Simulation summary

otherwise H-covered Si(001)-2×1, band of the Ge-N stretch of NH2 bonded to Ge (mixed with the wag of NH2 bonded to Ge; the lower in wavenumber of 2 such; one mode per cell) at the reacting site after the step NH3(g) → NH2* + H* (at the two atoms of one dimer (bare Ge and bare Ge)), 2.4 nm² cell
functional: DFT-PBEsol
remark: not checked against measurements; the product may have lower forms; rough, from few k-points
infrared intensity (per cell, summed over both in-plane directions): 54 km/mol

hydroxylated (101) face of α-cristobalite SiO₂ with 4.9 OH nm⁻² present as single silanols, band of the symmetric Si-H stretch of SiH2 bonded to I and O (one mode per cell) at the reacting site before the step O-SiH2I* + H2O → O-SiH2(OH)* + HI (earlier: SiH2I2 binds at O-H and loses I as HI), in-plane cell area of 1.6 nm²
functional: r2SCAN+rVV10
remark: not checked against measurements
infrared intensity (per cell, field normal to the surface): 6.2 km/mol